Simulation summary

When anatase TiO2 co-doped with 4 Sc and 4 Sb on Ti sites per 8 formula units (lowest-energy configuration found, zero stress) is calculated with r²SCAN+rVV10 (remark: this method missed its lab check; these methods wrongly put other TiO2 phases below rutile), the E − E_rutile is 183.9 meV per formula unit.
We ran PBEsol on (B, H) co-doped anatase TiO2 (1 B_Ti + 1 H_i in 8 f.u.) (lowest-energy configuration found, zero stress) (remark: the same calculation in r2SCAN+rVV10 missed its lab check; these methods wrongly put other TiO2 phases below rutile) and found that its E − E_rutile is -13.5 meV per formula unit.
We ran PBEsol on substitutionally doped TiO2 (α-PbO2 prototype, 8 formula units) with In occupying 2 of the Ti sites and Cl occupying 2 of the O sites (lowest-energy configuration found, zero stress) (remark: the same calculation in r2SCAN+rVV10 missed its lab check; the α-PbO2-type cell is partly reconstructed; these methods wrongly put other TiO2 phases below rutile; the α-PbO2-type cell's phonons weren't tested) and found that its E − E_rutile is 12.3 meV per formula unit.
When brookite TiO2 with 1 Ge for Ti in 8 formula units (stress-free) is calculated with r²SCAN+rVV10 (remark: this method missed its lab check; these methods wrongly put other TiO2 phases below rutile; the brookite cell's phonons weren't tested), the E − E_rutile is -2.2 meV per formula unit.
When TiO2 (brookite, 5 Hf in place of Ti per 8 f.u. cell) (1 SQS cell, stress = 0) is calculated with r²SCAN+rVV10 (remark: this method missed its lab check; these methods wrongly put other TiO2 phases below rutile; the brookite cell's phonons weren't tested), the E − E_rutile is 0.0 meV per formula unit.
We ran LDA on Y-doped brookite TiO2 (2 Y on Ti sites and 1 oxygen vacancy per 16 f.u.) (lowest-energy configuration found, zero stress) (remark: the same calculation in r2SCAN+rVV10 missed its lab check; the rutile cell is partly reconstructed; the rutile cell can't hold a distortion that may lower it; the brookite cell is partly reconstructed; these methods wrongly put other TiO2 phases below rutile; the brookite cell's phonons weren't tested) and found that its E − E_rutile is -34.3 meV per formula unit.
When brookite TiO2 with 1 Al for Ti and 1 Cl for O in 16 formula units (lowest-energy configuration found, zero stress) is calculated with HSE06 on r²SCAN+rVV10 geometries (remark: the same calculation in r2SCAN+rVV10 missed its lab check; the rutile cell can't hold a distortion that may lower it; these methods wrongly put other TiO2 phases below rutile; the brookite cell's phonons weren't tested), the E − E_rutile is -28.6 meV per formula unit.
When (La, Li) co-doped anatase TiO2 (1 La_Ti + 1 Li_i in 8 f.u.) (lowest-energy configuration found, zero stress) is calculated with PBEsol (remark: the same calculation in r2SCAN+rVV10 missed its lab check; the rutile cell is partly reconstructed; these methods wrongly put other TiO2 phases below rutile), the E − E_rutile is -51.8 meV per formula unit.
When anatase TiO2 with 2 Y for Ti and 2 F for O in 8 formula units (lowest arrangement found, stress-free) is calculated with LDA (remark: the same calculation in r2SCAN+rVV10 missed its lab check; the rutile cell is partly reconstructed; the anatase cell is partly reconstructed; these methods wrongly put other TiO2 phases below rutile), the E − E_rutile is -140.6 meV per formula unit.
When anatase TiO2 co-doped with 2 Ga and 2 Ta on Ti sites per 8 formula units (lowest-energy configuration found, zero stress) is calculated with HSE06 on r²SCAN+rVV10 geometries (remark: the same calculation in r2SCAN+rVV10 missed its lab check; these methods wrongly put other TiO2 phases below rutile), the E − E_rutile is -62.4 meV per formula unit.
We ran r²SCAN+rVV10 on α-PbO2-type TiO2 with 2 Al for Ti and 1 O vacancy in 8 formula units (lowest arrangement found, stress-free) (remark: this method missed its lab check; a lower form of the rutile cell exists; a lower form of the α-PbO2-type cell exists; these methods wrongly put other TiO2 phases below rutile; the α-PbO2-type cell's phonons weren't tested) and found that its E − E_rutile is 10.6 meV per formula unit.
We ran r²SCAN+rVV10 on brookite TiO2 with 4 In for Ti and 2 O vacancies in 8 formula units (lowest arrangement found, stress-free) (remark: this method missed its lab check; the rutile cell is probably only metastable; the brookite cell is probably only metastable; the brookite cell is partly reconstructed; these methods wrongly put other TiO2 phases below rutile; the brookite cell's phonons weren't tested) and found that its E − E_rutile is -162.8 meV per formula unit.
When an α-PbO2-type (TiO2)_8 cell with Mg occupying 1 and Ta occupying 2 of the Ti positions (lowest-energy configuration found, zero stress) is calculated with HSE06 on r²SCAN+rVV10 geometries (remark: the same calculation in r2SCAN+rVV10 missed its lab check; these methods wrongly put other TiO2 phases below rutile; the α-PbO2-type cell's phonons weren't tested), the E − E_rutile is -5.1 meV per formula unit.
When an α-PbO2-type (TiO2)_8 cell with Ga occupying 1 and Sb occupying 1 of the Ti positions (lowest-energy configuration found, zero stress) is calculated with PBEsol (remark: the same calculation in r2SCAN+rVV10 missed its lab check; these methods wrongly put other TiO2 phases below rutile; the α-PbO2-type cell's phonons weren't tested), the E − E_rutile is -12.7 meV per formula unit.
We ran LDA on α-PbO2-type TiO2 with 3 Ce for Ti in 8 formula units (one quasi-random cell, stress-free) (remark: the same calculation in r2SCAN+rVV10 missed its lab check; the α-PbO2-type cell is partly reconstructed; these methods wrongly put other TiO2 phases below rutile; the α-PbO2-type cell's phonons weren't tested) and found that its E − E_rutile is -70.2 meV per formula unit.
When TiO2 in the α-PbO2 structure with 1 Ti replaced by Ba and 1 oxygen vacancy in a cell of 12 formula units (lowest-energy configuration found, zero stress) is calculated with HSE06 on r²SCAN+rVV10 geometries (remark: the same calculation in r2SCAN+rVV10 missed its lab check; the rutile cell is probably only metastable; the rutile cell is partly reconstructed; the rutile cell can't hold a distortion that may lower it; the α-PbO2-type cell is probably only metastable; the α-PbO2-type cell is partly reconstructed; these methods wrongly put other TiO2 phases below rutile; the α-PbO2-type cell's phonons weren't tested), the E − E_rutile is -88.8 meV per formula unit.
We ran HSE06 on r²SCAN+rVV10 geometries on TiO2 (anatase, 8 f.u. cell, 7 Ge in place of Ti) (1 SQS cell, stress = 0) (remark: the same calculation in r2SCAN+rVV10 missed its lab check; these methods wrongly put other TiO2 phases below rutile) and found that its E − E_rutile is 152.6 meV per formula unit.
We ran HSE06 on r²SCAN+rVV10 geometries on anatase TiO2 with 1 In for Ti and 1 Ta for Ti in 8 formula units (lowest arrangement found, stress-free) (remark: the same calculation in r2SCAN+rVV10 missed its lab check; these methods wrongly put other TiO2 phases below rutile) and found that its E − E_rutile is -66.6 meV per formula unit.
We ran HSE06 on r²SCAN+rVV10 geometries on anatase TiO2 co-doped with 4 In and 4 Sb on Ti sites per 8 formula units (lowest-energy configuration found, zero stress) (remark: the same calculation in r2SCAN+rVV10 missed its lab check; these methods wrongly put other TiO2 phases below rutile) and found that its E − E_rutile is 156.4 meV per formula unit.
We ran HSE06 on r²SCAN+rVV10 geometries on an α-PbO2-type (TiO2)_8 cell with In occupying 2 and Mo occupying 1 of the Ti positions (lowest-energy configuration found, zero stress) (remark: the same calculation in r2SCAN+rVV10 missed its lab check; these methods wrongly put other TiO2 phases below rutile; the α-PbO2-type cell's phonons weren't tested) and found that its E − E_rutile is -38.0 meV per formula unit.
When anatase TiO2 co-doped with 3 Ga and 3 Ta on Ti sites per 8 formula units (1 SQS cell, stress = 0) is calculated with LDA (remark: the same calculation in r2SCAN+rVV10 missed its lab check; these methods wrongly put other TiO2 phases below rutile), the E − E_rutile is 71.0 meV per formula unit.
When anatase TiO2 with 4 Al for Ti and 4 Ta for Ti in 8 formula units (lowest arrangement found, stress-free) is calculated with HSE06 on r²SCAN+rVV10 geometries (remark: the same calculation in r2SCAN+rVV10 missed its lab check; these methods wrongly put other TiO2 phases below rutile), the E − E_rutile is -32.1 meV per formula unit.
When anatase TiO2 with 2 Sc for Ti and 2 F for O in 8 formula units (lowest arrangement found, stress-free) is calculated with LDA (remark: the same calculation in r2SCAN+rVV10 missed its lab check; these methods wrongly put other TiO2 phases below rutile), the E − E_rutile is 18.4 meV per formula unit.
When anatase TiO2 with 1 Al for Ti and 1 Sb for Ti in 16 formula units (lowest arrangement found, stress-free) is calculated with LDA (remark: the same calculation in r2SCAN+rVV10 missed its lab check; these methods wrongly put other TiO2 phases below rutile), the E − E_rutile is 5.8 meV per formula unit.
We ran LDA on anatase TiO2 co-doped with 2 Al and 1 Mo on Ti sites per 8 formula units (lowest-energy configuration found, zero stress) (remark: the same calculation in r2SCAN+rVV10 missed its lab check; these methods wrongly put other TiO2 phases below rutile) and found that its E − E_rutile is -13.9 meV per formula unit.
When α-PbO2-type SnO2 (stress-free) is calculated with PBEsol (remark: the same calculation in r2SCAN+rVV10 missed its lab check; the α-PbO2-type cell's phonons weren't tested), the E − E_rutile is 42.0 meV per formula unit.
When anatase TiO2 with 2 Nd for Ti and 1 O vacancy in 16 formula units (lowest arrangement found, stress-free) is calculated with HSE06 on r²SCAN+rVV10 geometries (remark: the same calculation in r2SCAN+rVV10 missed its lab check; the rutile cell is partly reconstructed; the rutile cell can't hold a distortion that may lower it; these methods wrongly put other TiO2 phases below rutile), the E − E_rutile is -94.8 meV per formula unit.
We ran r²SCAN+rVV10 on (In, Li) co-doped anatase TiO2 (1 In_Ti + 1 Li_i in 8 f.u.) (lowest-energy configuration found, zero stress) (remark: this method missed its lab check; these methods wrongly put other TiO2 phases below rutile) and found that its E − E_rutile is 12.1 meV per formula unit.
When α-PbO2-type TiO2 with 1 Al for Ti and 1 P for Ti in 16 formula units (lowest arrangement found, stress-free) is calculated with PBEsol (remark: the same calculation in r2SCAN+rVV10 missed its lab check; the rutile cell can't hold a distortion that may lower it; these methods wrongly put other TiO2 phases below rutile; the α-PbO2-type cell's phonons weren't tested), the E − E_rutile is -9.0 meV per formula unit.
When TiO2 (brookite, 4 Sn in place of Ti per 8 f.u. cell) (1 SQS cell, stress = 0) is calculated with r²SCAN+rVV10 (remark: this method missed its lab check; these methods wrongly put other TiO2 phases below rutile; the brookite cell's phonons weren't tested), the E − E_rutile is 83.3 meV per formula unit.
When Be-doped brookite TiO2 (1 Be on Ti sites and 1 oxygen vacancy per 8 f.u.) (lowest-energy configuration found, zero stress) is calculated with LDA (remark: the same calculation in r2SCAN+rVV10 missed its lab check; the brookite cell is partly reconstructed; these methods wrongly put other TiO2 phases below rutile; the brookite cell's phonons weren't tested), the E − E_rutile is -33.3 meV per formula unit.
We ran HSE06 on r²SCAN+rVV10 geometries on an α-PbO2-type (TiO2)_8 cell with Mg occupying 1 and W occupying 1 of the Ti positions (lowest-energy configuration found, zero stress) (remark: the same calculation in r2SCAN+rVV10 missed its lab check; these methods wrongly put other TiO2 phases below rutile; the α-PbO2-type cell's phonons weren't tested) and found that its E − E_rutile is -10.5 meV per formula unit.